We ran MS1 on the (110) face of Ti3Rh2Pd (space group P4/mmm) (8.2 Å film) and found that its density of states N(E) averaged over approximately EF ± 0.2 eV is 1.061 states/eV per atom.

When B substituting for P (next to 3 Mo and 3 W) in TaW2MoP4 (space group P3m1) (1 in 16) is calculated with PET-MAD-S 1.6 (machine-learned potential), the substitutional energy is 0.74 eV.

We ran HSE06 on gold replacing silver (Au_Ag) (3-fold site) in Ag3SiF7 (space group Cm) (1 in 9) (remark: doubtful: it includes the strain energy of another functional's geometry) and found that its substitutional energy is 1.26 eV.

When lithium replacing mercury (Li_Hg) in CsNaHgS2 (space group Cmme) (1 in 6) is calculated with r2SCAN, the total spin moment per cell is 1 μB and the largest local magnetic moment (spin contribution) is 0.242 μB.

When MgCd3STe3 (space group P3m1) is calculated with r2SCAN, the hole effective mass (harmonic mean over directions) is 0.311 m0.

We ran PBEsol on rhenium replacing magnesium (Re_Mg) in beta-NaFeO2-type magnesium silicon nitride (12.5% Re) and found that its total spin moment per cell is 1 μB.

We ran PBEsol on MnFe8Pt3 (space group Cmmm) (remark: not the ground state) and found that its lattice parameter along the a axis is 5.137 Å, its unit-cell parameter b is 15.44 Å and its unit-cell edge length c is 3.778 Å.

When Mg4YPt2 (space group P4_2/mnm) is calculated with r2SCAN, the lattice parameter along the a axis is 7.934 Å and the unit-cell edge length c is 4.457 Å.

When a neutral hafnium vacancy (V_Hf) (site 1 of 2) in Hf2TiGeO8 (space group Pmmm) (36-atom cell) is calculated with PBEsol (remark: doubtful: the moment doesn't fit the electron count, so bands are partly filled on this k-mesh), the calculated maximum bandgap in the neighbourhood of the Fermi energy is 1.455 eV and the calculated E_LUMO − E_HOMO is 0.000 eV.

We ran HSE06 on a neutral zinc-on-bromine antisite defect (Zn_Br) in a sheet of zinc(II) bromide (ZnBr2) (36-atom cell, Zn-rich) (remark: doubtful: it includes the strain energy of another functional's geometry) and found that its formation energy is 1.89 eV.

When the (10-10) surface of Mn2Fe3Al4 (space group P-3m1) (10.6 Å film) is calculated with PBEsol, the surface energy per unit area is 2.46 J/m^2.

We ran LDA on the (110) face of AuAlS2 (space group P2/c) (15.7 Å film) (remark: doubtful: it includes the strain energy of another functional's geometry) and found that its surface energy per unit area is 0.92 J/m^2.

We ran PBEsol on zinc replacing indium (Zn_In) in AgCuInGaSe4 (space group I-4) (1 in 4) and found that its calculated E_LUMO − E_HOMO is 0.000 eV.

We ran r2SCAN on Pb substituting for In (site 2 of 7) in In7P6As (space group R3m) (1 in 21) and found that its lattice parameter along the a axis is 4.217 Å, its unit-cell edge length c is 72.16 Å, its ⟨dNN⟩ (dopant site, 4-fold coordination) is 2.697 Å and its volume change per atom is 1.282 %.

When Ir2In3 (space group P-3m1) is calculated with MACE-MPA-0 (machine-learned potential), the ΔHf is -0.15 eV atom⁻¹.

When KVCl6 (space group F-43m) is calculated with HISS, the calculated direct gap Eg,dir is 2.463 eV.

We ran EAM (force field) on CoPt3Ni3 (space group Cm) and found that its volume is 12.6 Å^3/atom.

When bromine replacing oxygen (Br_O) in cubic rhenium(VI) oxide (space group Pm-3m) (1 in 24) is calculated with PBEsol, the density of states N(E) averaged over approximately EF ± 0.4 eV is 0.254 states/eV per atom.

When Au4In3Sb (space group Cm) is calculated with PET-OMat-S (machine-learned potential), the Debye temperature ΘD from the average sound velocity is 143.7 K.

When a neutral cadmium vacancy (V_Cd) (site 3 of 3) in Cd3Ga2GeO8 (space group Cm) (28-atom cell, from the pure elements) is calculated with r2SCAN+rVV10, the formation energy is 5.77 eV.

When the (101) face of W2Mo (space group I4/mmm) (11.9 Å film) is calculated with PBEsol, the work function Φ is 4.18 eV.

We ran r2SCAN on neutral hydrogen at an interstitial site (H_i) in La2Pd4InSi3 (space group P-4m2) (30-atom cell) and found that its density of states N(E) averaged over approximately EF ± 0.4 eV is 0.498 states/eV per atom.

We ran PBEsol on lutetium replacing calcium (Lu_Ca) in a sheet of CaFAt (1 in 8) (remark: doubtful: the moment doesn't fit the electron count, so bands are partly filled on this k-mesh) and found that its total spin moment per cell is 0.778 μB and its largest local magnetic moment (spin contribution) is 0.159 μB.

We ran PET-OMat-S (machine-learned potential) on RuCoNi2 (space group R-3m) and found that its lowest zone-centre optic mode frequency (negative when imaginary) is 101.8 1/cm.